Calculated properties

Task: estimate the RPBE on rescaled PBEsol geometries result for the step along [010] on the (100) surface of Ni in Fm-3m (unreconstructed, one layer high, from the vicinal (701) surface with terraces 12.1 Å wide) (remark: the same calculation in r2SCAN+rVV10 missed its lab check).
Answer: energy to form one repeat length of step edge 313 meV and step energy per unit length 88.0 meV/Å

Q: What does HSE06 on r²SCAN geometries give for a Zn atom (bonded to 4 O; 3.94 Å from the defect) at an O vacancy holding two H (charge 0; as two H on metals; the missing O was bonded to 4 Zn; nearest metals Zn at 1.7 Å, Zn at 2.0 Å, Zn at 2.1 Å, Zn at 2.6 Å and In at 3.1 Å) in In-Zn-O in the amorphous phase (In:Zn at. ratio 1:5) (remark: such values missed their lab check; a learned potential made the glass)?
A: The QCC C_Q for Zn-67 is -17.1 MHz.

Task: estimate the HSE06-D3(BJ)//r²SCAN+rVV10 with a ωB97M-V cluster correction result for the reaction NH3(g) + H* → NH2* + H2(g) (exchange with a surface group; the two bonds swap partners) at a surface Si atom on 4H-SiC(112̄0):H surface (lateral cell size 1.07 nm²) (remark: not checked against measurements).
Answer: E_act (adsorbed reactants → TS) 2.39 eV, transition-state energy relative to the separated reactants 2.22 eV, E(TS) − E(adsorbed products) 2.67 eV and effective barrier with desorption included (largest climb from any state to a later one along the reaction path) 2.39 eV

Q: What does optB86b-vdW on r²SCAN geometries give for La diffusion by exchange with a vacancy in Ru-Ti compound RuTi in Pm3̄m (substituting for Ti, as a complex with a vacant Ti site) (remark: not checked against measurements; an upper bound; activation energies built on it missed their lab check)?
A: The 3D migration barrier is 2.75 eV and the E_saddle,max (solute hops) − E_min (solute–vacancy pair) is 0.74 eV.